We ran CCSD(T)//ωB97X-D3(BJ) on the gas-phase ion-pair formation e⁻ + HfCl3 → HfCl2⁺ + Cl⁻ + e⁻ (remark: not checked against measurements) and found that its thermochemical threshold energy at 0 K is 9.19 eV.
We ran r2SCAN-D4//ωB97X-D3(BJ) on the gas-phase dissociative electron attachment e⁻ + AlCl2Br → AlClBr + Cl⁻ (remark: not checked against measurements) and found that its thermochemical threshold energy at 0 K is 1.26 eV.
When a substitutional Fe impurity in fcc copper is calculated with RPBE, the local moment on the solute is 2.8 μB and the change in the total moment from the defect is 2.8 μB.
When butanethiol adsorbed on β-Si₃N₄(0001) with 6.0 × 10¹⁴ cm⁻² OH and 6.0 × 10¹⁴ cm⁻² NH (slab cell with a surface area of 1.50 nm²) is calculated with transition-state theory on optB88-vdW//r2SCAN+rVV10 (remark: not checked against measurements; the slab has a lower form), the Arrhenius activation energy of molecular desorption (250 °C) is 0.60 eV, the log10 of the rate constant of molecular desorption in s⁻¹ (150 °C) is 9.9, the log10 of the rate constant of molecular desorption in s⁻¹ (250 °C) is 11.2, the log10 of the rate constant of molecular desorption in s⁻¹ (350 °C) is 12.2 and the log10 of the rate constant of molecular desorption in s⁻¹ (450 °C) is 12.8.
We ran DFT-PBEsol on La,Ge-codoped t-Hf₀.₅Zr₀.₅O₂ (P42/nmc) with 12.5% La and 6.25% Ge on the cation sublattice and 3.12% of O sites vacant for charge compensation (0 GPa, Hf₁₃Zr₁₃La₄Ge₂O₆₂ quasirandom supercell, single configuration) (remark: not checked against measurements; the tetragonal cell is distorted, and is tetragonal only on average) and found that its mean optical permittivity is 5.20.
When a Zn atom (bonded to 3 O and 1 H; to 4 O without the defect; 1.68 Å from the defect) at an O vacancy holding one H (charge +1; as H on metal; the missing O was bonded to 4 Zn; nearest metals Zn at 1.7 Å, Zn at 2.1 Å, Zn at 2.8 Å, Zn at 3.2 Å and Zn at 3.6 Å) in gallium zinc oxide (amorphous, 1 Ga per 5 Zn) is calculated with HSE06 on r2SCAN geometries (remark: such values missed their lab check; a learned potential made the glass; includes a lasting rearrangement of the glass), the quadrupole coupling C_Q of ⁶⁷Zn is -5.7 MHz.
When a Zn atom (bonded to 4 O; 3.67 Å from the defect) at an O vacancy holding two H (charge +2; as one H on metal and a hydroxyl; the missing O was bonded to 1 Ga and 3 Zn; nearest metals Ga at 1.8 Å, Zn at 2.1 Å, Zn at 2.3 Å, Zn at 2.8 Å and Zn at 3.3 Å) in amorphous indium gallium zinc oxide with an atomic ratio of In:Ga:Zn = 1:3:6 is calculated with HSE06 on r2SCAN geometries (remark: such values missed their lab check; a learned potential made the glass; the structure isn't a minimum in HSE06), the quadrupole coupling C_Q of ⁶⁷Zn is 17.4 MHz.
When a single gas-phase pair of neutral Mn and W atoms (most stable electronic state found, plus sign indicates excess positive charge on the W side) is calculated with scalar-relativistic r2SCAN, the dipole moment (0.3 Å apart) is 0.00 D, the dipole moment (0.35 Å apart) is 1.10 D, the dipole moment (0.4 Å apart) is -1.71 D, the dipole moment (0.45 Å apart) is 0.38 D, the dipole moment (0.5 Å apart) is 0.41 D and the dipole moment (0.6 Å apart) is 0.22 D.
When rutile TiO2 with 1 In for Ti and 1 interstitial Li in 8 formula units (lowest arrangement found, stress-free, space group P1, the ideal rutile cell's axes a ≤ b, single domain at 0 K and fixed strain) is calculated with DFT (LDA) (remark: the same calculation in r2SCAN+rVV10 missed its lab check; functionals disagree on how polar it is; the cell is polar, so this may be a frozen ferroelectric's response; undoped rutile TiO2 comes out much too soft), the mean static permittivity is 139, the static permittivity along a is 102, the static permittivity along b is 193 and the static permittivity along c is 122.
We ran one-shot HSE06 on r2SCAN+rVV10 orbitals and geometries on a free-standing (101) slab of polar orthorhombic (Pca21) HfO₂ with 8 cation layers (polar axis c, in-plane lattice relaxed, with areas as cut, with 1 × (OH⁻ added on the positive face and H⁺ added on the negative face) per 36 Å² cell) (remark: not checked against measurements; sensitive to the arrangement of H; the k-mesh can miss a band edge) and found that its electron affinity (from the bulk band edge, polarization's positive face) is 0.89 eV and its electron affinity (from the bulk band edge, polarization's negative face) is 0.88 eV.
When H₂O₂ on freestanding 1L-WSe₂ (undissociated, 0.66 molecules/nm²) is calculated with RPBE-D3//r2SCAN+rVV10 (remark: not checked against measurements), the adsorption energy (negative if bound) is -0.22 eV.
When cyclo[CCHCHCHCH] adsorbed on Rh(111) precovered with 3.0 I per nm² (1.01 nm² cell) is calculated with rev-vdW-DF2 (remark: this method missed its lab check on clean surfaces), the formation energy (against CH4(g) and H2(g)) is 4.94 eV and the change in adsorption energy from the clean surface (positive if weaker) is 0.14 eV.
We ran rev-vdW-DF2 on a 5-atom Cu cluster adsorbed on Cl-passivated Si(100)-2×1, one Cl bonded to every dimer atom (best structure from the search, no reaction with the substrate) (remark: the same calculation in r2SCAN+rVV10 missed its lab check; an atom lies within the surface; rests on an intact structure that is metastable against reacting with the surface) and found that its binding energy per atom against isolated adatoms (positive if bound) is 0.68 eV, its energy to detach one atom as an isolated adatom is 0.87 eV, its energy per atom relative to the bulk metal is 1.16 eV, its binding energy per atom against free atoms (positive if bound) is 2.43 eV and its energy to split into adsorbed clusters of 3 and 2 atoms is 0.96 eV.
When polar orthorhombic Pca2₁ HfO₂ with Y on an Hf site paired with a vacant O site at the 180° domain wall on (100) (DW with no tetragonal-mode reversal or polar-layer shift, charge state +1, complex at (0, 0, 0) and (0.25, -0.25, -0.25) of the nonpolar parent, 3-coordinate O site, 51 Å² of DW per complex) is calculated with r2SCAN on r2SCAN+rVV10 geometries (remark: not checked against measurements; the wall slides freely from some places; the fixed cell favours places midway through a step; the wall is held partway through a step, so it depends on the defects' spacing; uncorrected for its images' field, which can attract the wall), the binding energy to the wall (positive if they attract) is 0.420 eV.
When cleavage of the LaCl₂(OH₂)–Cl bond in gas-phase LaCl₃(OH₂) is calculated with B2GP-PLYP-D3(BJ)//ωB97X-D3(BJ) (remark: not checked against measurements), the bond dissociation energy at 0 K is 5.53 eV.
We ran HSE06-D3//r2SCAN+rVV10 on RuO₄ on the clean bixbyite In₂O₃(111) surface (undissociated, 0.56 molecules/nm²) (remark: not checked against measurements; the gap nearly closes, so it's sensitive to the cell and method) and found that its adsorption energy (negative if bound) is -1.03 eV.